La₂Pd₃Ge₅ [Ibam, no. 72] / r2SCAN / interband ε_2 at 0.5 eV: 80 / interband ε_2 at 0.75 eV: 50 / interband ε_2 at 1 eV: 32 / interband ε_2 at 1.25 eV: 23 / interband ε_2 at 1.5 eV: 21 / interband ε_2 at 2 eV: 17
Ca₃AgAl₈ [R3m, no. 160] / r2SCAN / interband ε_2 at 3 eV: 12 / interband ε_2 at 5 eV: 4.5
Ba₃RhIn [C2/m, no. 12] / r2SCAN / E_f: -0.34 eV per atom
TlNiVBr6 [C2] / r2SCAN+U+rVV10 / minimum vanadium–bromine bond distance d_min: 2.52 angstrom / minimum nickel–bromine bond distance d_min: 2.55 angstrom / minimum thallium–bromine bond distance d_min: 3.22 angstrom
Ca₃Pd₄Ga₇ [C2/m, no. 12] / r2SCAN / Fermi-level DOS projected onto Ca 3d orbitals (per eV per Ca atom): 0.28 / Fermi-level DOS projected onto Pd 4d orbitals (per eV per Pd atom): 0.18 / Fermi-level DOS projected onto Ga 4s orbitals (per eV per Ga atom): 0.049 / Fermi-level DOS projected onto Ga 4p orbitals (per eV per Ga atom): 0.37
LaSc₂Ir₂ [I4/mmm, no. 139] / r2SCAN / Fermi-level DOS projected onto La 5d orbitals (per eV per La atom): 0.74 / Fermi-level DOS projected onto La 4f orbitals (per eV per La atom): 0.075 / Fermi-level DOS projected onto Sc 3d orbitals (per eV per Sc atom): 0.50 / Fermi-level DOS projected onto Ir 5d orbitals (per eV per Ir atom): 0.21
Ba₂FeO₃Br [P4/nmm, no. 129] / r2SCAN+U+rVV10 shifted to the HSE06 gap / static refractive index n(0): 2.03 / high-frequency relative permittivity: 4.11 / optical constant n at 589 nm: 2.09 / double refraction at long wavelengths: 0.013 / Δn(589 nm): 0.022 / V_d: 23
Rb₂PuSnTe₄ [P2/m, no. 10] / r2SCAN+rVV10 / minimum plutonium–tellurium bond distance d_min: 3.11 angstrom / minimum tin–tellurium bond distance d_min: 3.12 angstrom / minimum rubidium–tellurium bond distance d_min: 3.64 angstrom
NbCo₄Ni [F-43m, no. 216] / r2SCAN / Fermi-level DOS projected onto Nb 4d orbitals (per eV per Nb atom): 0.81 / Fermi-level DOS projected onto Co 3d orbitals (per eV per Co atom): 1.16 / Fermi-level DOS projected onto Ni 3d orbitals (per eV per Ni atom): 1.05
Mg₄PtBi [C2/c, no. 15] / r2SCAN / Fermi-level DOS projected onto Pt 5d orbitals (per eV per Pt atom): 0.11 / Fermi-level DOS projected onto Bi 6s orbitals (per eV per Bi atom): 0.021 / Fermi-level DOS projected onto Bi 6p orbitals (per eV per Bi atom): 0.29
Rh₄Ge₃P [Pm, no. 6] / r2SCAN / shear modulus: 82.1 GPa / modulus of elasticity in tension: 214 GPa / Poisson coefficient: 0.30 / crystal density: 9.27 g/cm^3 / bulk modulus of elasticity: 178 GPa / A_U: 0.38
Y₂Pt₄GaSn₃ [P-4m2, no. 115] / r2SCAN / R at λ = 450 nm: 39 % / R at λ = 550 nm: 42 % / R at λ = 633 nm: 48 % / R at λ = 650 nm: 50 %